{"compound": "amorphous indium-gallium oxide (1:2 In:Ga)", "system": "O atom (bonded to 3 Ga; 3.08 Å from the defect) at interstitial H (charge +1; as a hydroxyl; nearest metals Ga at 2.5 Å, Ga at 2.6 Å, In at 2.7 Å, Ga at 2.7 Å and In at 2.9 Å)", "method": "r²SCAN", "remark": "not checked against measurements; a learned potential made the glass; includes a lasting rearrangement of the glass; without the cell's charged background, about 0.2 eV higher per unit of positive charge; with the core hole its sign may differ", "initial-state O 1s binding-energy shift (relative to its element's mean in the defect-free film) [eV]": 0.44, "initial-state O 1s binding-energy shift (relative to the same atom without the defect) [eV]": 0.46}
{"compound": "the gas-phase dissociation BaCl2⁻ → BaCl + Cl⁻", "method": "ωB97M-V//ωB97X-D3(BJ)", "remark": "not checked against measurements", "dissociation energy at 0 K [eV]": 2.35}
{"compound": "orthorhombic TiSi₂", "space_group": "Fddd", "system": "Si vacancy, a < b < c axis setting", "method": "RPBE + transition-state theory with r2SCAN vibrations", "remark": "the same calculation in r2SCAN missed its lab check on diffusion in compounds", "log10 of the defect's own diffusion coefficient in cm²/s at 300 °C (along a)": -6.1}
{"compound": "a-In₂O₃", "system": "nearest metal to an H on metal at an O vacancy holding two H (charge 0)", "method": "HSE06 ΔSCF on r2SCAN geometries", "remark": "not checked against measurements; a learned potential made the glass; some sites aren't minima in HSE06; some sites include a lasting rearrangement of the glass", "core-level In 3d binding-energy shift (relative to its element's mean in the defect-free film, mean over 8 sites where that is In) [eV]": 0.20, "core-level In 3d binding-energy shift (relative to its element's mean in the defect-free film, lowest of 8 sites where that is In) [eV]": -0.35, "core-level In 3d binding-energy shift (relative to its element's mean in the defect-free film, highest of 8 sites where that is In) [eV]": 0.57, "scatter (1σ) of the core-level In 3d binding-energy shift (over 8 sites where that is In) [eV]": 0.29}
{"compound": "Hf₀.₅Zr₀.₅O₂:Pb (Pca2₁, 9.38% cation-site substitution, 4.69% of O sites vacant for charge balance)", "system": "fully relaxed, single Zr₁₅Hf₁₄Pb₃O₆₁ SQS", "method": "r²SCAN", "remark": "not checked against measurements", "lattice constant a [Å]": 5.319, "lattice constant b [Å]": 5.051, "lattice constant c [Å]": 5.145}
{"compound": "interstitial tungsten embedded within a suspended 2H-phase WS₂ monolayer subjected to 2% equibiaxial compression", "method": "r2SCAN+rVV10", "remark": "the same atoms are lower as another defect; not checked against measurements", "binding energy of the free neutral atom to the sheet (positive if bound) [eV]": 1.94}
{"compound": "(2×1)-reconstructed Si₀.₅Ge₀.₅(100) surface with each dimer atom terminated by one hydrogen atom", "system": "etch step (*GeH)(*Si)2SiF + HF(g) + H2O(g) → (*Si)2SiF2 + *GeH2 + H2O(g) (HF breaking the Si-Ge dimer bond, with H2O as the proton's relay), Si site, nearest neighbors before the step: F 1.62 Å, Si 2.35 Å, Si 2.36 Å, Ge 2.46 Å, bond broken: 2.46 Å, cell area: 1.22 nm²", "method": "RPBE//r2SCAN+rVV10", "remark": "r2SCAN+rVV10 missed its lab check on barriers; one random arrangement of the alloy", "activation barrier (from the adsorbed state) [eV]": 1.08, "transition-state energy (relative to the separated reactants) [eV]": 0.74, "reverse barrier (from the adsorbed products) [eV]": 1.63, "overall barrier (largest rise from any state to a later one, desorption included) [eV]": 1.22}
{"compound": "orthorhombic Pd₃Bi", "space_group": "Pmma", "system": "r2SCAN-relaxed structure, c < b < a", "method": "HSE06 + Boltzmann transport with a constant relaxation time", "remark": "the same calculation in r2SCAN missed its lab check on Hall coefficients for a constant mean free path; a component's sign depends on the scattering that is assumed", "ordinary weak-field Hall coefficient at 295 K (negative if electron-like) (field along a) [×10⁻¹⁰ m³/C]": 1.45, "ordinary weak-field Hall coefficient at 295 K (negative if electron-like) (field along b) [×10⁻¹⁰ m³/C]": -6.55, "ordinary weak-field Hall coefficient at 295 K (negative if electron-like) (field along c) [×10⁻¹⁰ m³/C]": -0.201, "ordinary weak-field Hall coefficient at 295 K (negative if electron-like) (averaged over directions) [×10⁻¹⁰ m³/C]": -1.76}
{"compound": "amorphous silicon oxycarbide with 9% C and no H (modelled as Si42C10O64)", "system": "one Kr atom", "method": "rev-vdW-DF2 on r2SCAN+rVV10 geometries", "remark": "not checked against measurements; the glass is a bond-switching model", "solution energy at the lowest site (from the free gas, negative if bound, median over 5 cells) [eV]": -0.33}
{"compound": "bare NiSi(010), in the setting Pnma, whose b is the shortest axis", "system": "Al atom (in C4H10Al; bonded to 2 C, and to 2 Ni of the surface) of reacted AlEt3 (split into C4H10Al (on Ni) and C2H5 (on Si)), coverage 0.89 per nm²", "method": "r2SCAN on r2SCAN+rVV10 geometries", "remark": "the thin slab distorts; the surface is metastable, as it has a lower form; other products may be lower", "Bader charge of Al (ground state) [e]": 2.00, "Bader charge of Al (with the core hole, counting its charge) [e]": 1.18, "adsorbate's gain of Bader electrons with the core hole (which overstates the charge transfer)": 1.52}
{"compound": "PH₃ on W(110) precovered with 0.5 ML O in threefold hollow sites, (2×1) cell", "system": "molecular adsorbate, areal density 0.88 nm⁻²", "method": "r2SCAN+rVV10", "remark": "at best metastable, as a reacted form is lower in r2SCAN+rVV10", "net Bader charge on the adsorbate [e]": 0.11, "work function change on adsorption [eV]": -0.60}
{"compound": "Si–Si bond rupture in aqueous medium with OH⁻ as the etching species (silicon represented by the cluster SiH₂F–SiH₃)", "system": "associative attack at 1 molar etchant, with 3 more water molecules included explicitly", "method": "ωB97M-V/SMD//B3LYP-D4", "remark": "this method missed its lab check; the change with temperature is unreliable; rough, as its top isn't a saddle", "Gibbs energy barrier at 80 °C (largest rise from the reactants or any minimum reached first) [kJ/mol]": 45.0, "log10 of the Eyring rate per bond in s⁻¹ (80 °C, 1 mol/L of etchant)": 6.2}
{"compound": "the reaction Rh(EtCp)(cod)(g) + 9/2 CH3CH(CH3)OH(g) → Rh(s) + 9/2 CH3C(CH3)O(g) + 15/2 C2H4(g)", "system": "cod: 1,5-cyclooctadiene", "method": "r2SCAN+rVV10//rev-vdW-DF2", "remark": "this method missed its lab check, putting depositions too far uphill", "electronic reaction energy [eV]": 6.62, "reaction free energy with each gas at 1 bar (200 °C) [eV]": 0.05, "reaction free energy with each gas at 1 bar (300 °C) [eV]": -1.16, "reaction free energy with each gas at 1 bar (400 °C) [eV]": -2.35}
{"compound": "amorphous In-Ga oxide (In:Ga = 3:1)", "system": "O atom (bonded to 3 In and 1 Ga at 1.81 to 2.55 Å), defect-free, quenched sample 1", "method": "r2SCAN with semicore states", "remark": "such values missed their lab check; a learned potential made the glass", "quadrupole coupling C_Q of ¹⁷O [MHz]": 4.03}
{"compound": "Al(CH₃)Cl on Al-terminated γ-TiAl(110)", "method": "rev-vdW-DF2", "shortest bond from adsorbate Al to surface Ti [Å]": 2.66, "shortest bond from adsorbate Al to surface Al [Å]": 2.86, "shortest bond from adsorbate Cl to surface Al [Å]": 2.35, "Al-C bond length within the adsorbate [Å]": 1.98, "C-H bond length within the adsorbate [Å]": 1.10, "Al-Cl bond length within the adsorbate [Å]": 2.44}
{"compound": "a-SiO₂ slab with a trimethylsilyloxy surface density of 2.1/nm² and a surface OH density of 2.1/nm²", "system": "etch step (*O)3Si(OSi(CH3)3) + HCl(g) → (*O)2SiCl(OSi(CH3)3) + *OH (HCl breaking the Si-O back bond), initial d(Si-O) = 1.59, 1.61, 1.65, 1.65 Å at the reacting Si, 1.65 Å bond broken, cell area 1.45 nm²", "method": "r2SCAN+rVV10", "remark": "one patch of a glass that a learned potential made; one site of one small amorphous model", "zero-point correction to the activation barrier (from the adsorbed state) [eV]": 0.04, "zero-point correction to the transition-state energy (relative to the separated reactants) [eV]": 0.09, "zero-point correction to the adsorption energy before reaction [eV]": 0.05, "zero-point correction to the reaction energy (from the separated reactants to the product) [eV]": 0.11}
{"compound": "elementary step HCHO* → CH₂* + O* on F-covered Ir(111) with 13.6 preadsorbed F atoms per nm²", "system": "A = 1.03 nm²", "method": "rev-vdW-DF2", "remark": "not checked against measurements", "reaction energy (each species adsorbed separately) [eV]": 1.37}
{"compound": "(Sr, Zr)-codoped w-GaN with Sr on 4.17% and Zr on 4.17% of cation sites", "system": "fully relaxed, single Ga₄₄Sr₂Zr₂N₄₈ SQS", "method": "GGA-PBEsol", "remark": "not checked against measurements", "longitudinal sound speed along c at open circuit [km/s]": 7.38}
{"compound": "the reaction AlH(N(CH3)3)* → AlH* + N(CH3)3* on Cu(111)", "method": "harmonic transition-state theory on optB88-vdW//rev-vdW-DF2", "remark": "the same calculation in rev-vdW-DF2 missed its lab check on barriers", "log10 of the forward rate constant in s⁻¹ (200 °C)": 6.9, "log10 of the forward rate constant in s⁻¹ (300 °C)": 8.1, "log10 of the forward rate constant in s⁻¹ (400 °C)": 8.8, "log10 of the backward rate constant in s⁻¹ (300 °C, per site at unit coverages)": 10.0}
{"compound": "amorphous indium-zinc oxide (1:1 In:Zn)", "system": "O atom (neighbours Zn at 1.97 Å (which has 3 O), Zn at 1.99 Å (4 O), Zn at 2.00 Å (4 O), In at 2.34 Å (5 O); 2.97 Å from the defect) at an O vacancy (charge +1; the missing O was bonded to 1 In and 2 Zn; nearest metals Zn at 1.7 Å, Zn at 1.9 Å, In at 2.1 Å, Zn at 3.4 Å and Zn at 3.5 Å)", "method": "r²SCAN", "remark": "a learned potential made the glass; this form is never the stable one in HSE06", "net s spin on the atom (in its PAW sphere) [electrons]": 0.002, "net p spin on the atom (in its PAW sphere) [electrons]": 0.043}
{"compound": "gas-phase electron-impact dissociative ionization e + HfCl₃(OSiH₃) → HfCl₃⁺ + SiH₃O + 2e", "method": "B2GP-PLYP-D3(BJ)//ωB97X-D3(BJ)", "remark": "not checked against measurements", "thermochemical threshold energy at 0 K [eV]": 14.00}
{"compound": "wurtzite-phase Zn₀.₆₇Mg₀.₃₃O(0001) layer between two iridium (111) contacts held at the same potential", "system": "monodomain ferroelectric 8 cation layers thick, fcc Ir strained to be commensurate with it, less abundant cation ordered into zigzag chains, sharp interfaces", "method": "LDA on r2SCAN+rVV10 geometries", "remark": "not checked against measurements; a band edge is near the Fermi level in r2SCAN+rVV10, so carriers may spill into the film", "out-of-plane electric field in the film (negative if it opposes the polarization) [MV/cm]": 4.7}
{"compound": "short-circuited capacitor of tetragonal P4mm KNbO₃(001) with TiC(001) electrodes", "system": "17 cation planes thick, ending in KO, rock-salt TiC strained to fit the film, abrupt single-domain model", "method": "r2SCAN+rVV10", "remark": "this method missed its lab check; the electrode is strained by up to 8.1%; sensitive to the k-mesh; carriers spilled into the film in r2SCAN+rVV10, so barriers and fields reflect a pinned band edge, not the interface; includes any change in the interface's bonding", "change in the electron barrier on polarization switching (pointing away from the electrode minus toward it) [eV]": 0.75, "change in the electron barrier on polarization switching (pointing away from the electrode minus toward it, scaled to a thick film) [eV]": 1.66, "effective screening length [Å]": 0.195}
{"compound": "4H-SiC", "space_group": "P6₃mc", "system": "Ta interstitial defect, μ_tot(q = +3) = 0 μB, μ_tot(q = +2) = 1 μB", "method": "HSE06", "transition level above valence band (+3/+2) [eV]": 1.11, "transition level below conduction band (+3/+2) [eV]": 2.03}
{"compound": "AgTaO₃ perovskite", "system": "equilibrium R3̄c lattice, pseudocubic axes a, b, c from shortest to longest", "method": "GGA-PBEsol", "remark": "the same calculation in PBEsol on the r2SCAN+rVV10 structure missed its lab check", "optical permittivity along a": 6.93, "optical permittivity along b": 6.93, "optical permittivity along c": 6.98}
{"compound": "reaction Al(CH₃CH(CH₂)CH₃)F₂* → AlF₂* + CH₃CH(CH₂)CH₃* on Al/Ni-terminated NiAl(110)", "method": "harmonic transition-state theory on optB88-vdW//rev-vdW-DF2", "remark": "the same calculation in rev-vdW-DF2 missed its lab check on barriers", "log10 of the forward rate constant in s⁻¹ (200 °C)": 3.6, "log10 of the forward rate constant in s⁻¹ (300 °C)": 5.3, "log10 of the forward rate constant in s⁻¹ (400 °C)": 6.4, "log10 of the backward rate constant in s⁻¹ (300 °C, per site at unit coverages)": 11.1, "log10 of the reaction probability per collision from the gas (300 °C)": 0.0}
{"compound": "amorphous phase of InGaZnO₄ (270 K/ps quench)", "system": "In atom (bonded to 6 O; 3.50 Å from the defect) at an O vacancy (charge 0; the missing O was bonded to 1 In, 2 Ga and 1 Zn; nearest metals Ga at 1.5 Å, Zn at 1.7 Å, Ga at 2.4 Å, In at 2.5 Å and In at 3.5 Å)", "method": "r²SCAN", "remark": "not checked against measurements; a learned potential made the glass; with the core hole its sign may differ", "initial-state In 1s binding-energy shift (relative to its element's mean in the defect-free film) [eV]": 0.18, "initial-state In 1s binding-energy shift (relative to the same atom without the defect) [eV]": -0.02}
{"compound": "gas-phase reaction BH2(CF3) → BH + CHF3", "method": "ωB97M(2)//PBE0-D3(BJ)", "remark": "not checked against measurements", "activation enthalpy at 298 K (one step) [kJ/mol]": 412.0}
{"compound": "hexagonal WC", "space_group": "P6̄m2", "system": "vacancy-mediated migration of Co, on the C sublattice, in a pair with one C vacancy", "method": "RPBE on r2SCAN geometries", "remark": "the same calculation in r2SCAN missed its lab check", "activation energy of diffusion at a fixed vacancy concentration [eV]": 2.20}
{"compound": "O_i (intralayer) in free-standing monolayer 2H-MoS₂", "method": "r2SCAN+rVV10", "remark": "the same atoms are lower as another defect; not checked against measurements", "binding energy of the free neutral atom to the sheet (positive if bound) [eV]": 1.78}
{"compound": "monoclinic ordered Hf₀.₅Zr₀.₅O₂", "space_group": "Pc", "system": "N–F complex (N_O–F_O), polar orthorhombic phase, Hf and Zr in alternate (001) planes, charge -2, on the O site with 2 Zr at 2.04 to 2.16 Å and 1 Hf at 2.13 Å and the O site with 2 Hf at 2.12 to 2.24 Å and 2 Zr at 2.15 to 2.26 Å, atom: F with 2 Zr at 2.23 to 2.28 Å, 1 Hf at 2.24 Å, 6 O at 2.49 to 2.83 Å and 1 N at 2.83 Å, part of the defect", "method": "PBEsol ΔSCF on r2SCAN geometries", "remark": "such values missed their lab check, which had only other elements; less sure, as charge may have moved towards the hole", "core-level F 1s binding-energy shift (relative to F on O's site at charge +1) [eV]": -0.59}
{"compound": "MgAg2Zn", "space_group": "Fm-3m", "method": "r2SCAN + Boltzmann transport with electron-phonon scattering", "remark": "this method missed its lab check", "phonon-limited resistivity at 295 K [μΩ cm]": 4.72, "electron mean free path at 295 K, as ρλ over the phonon-limited resistivity [nm]": 18.7}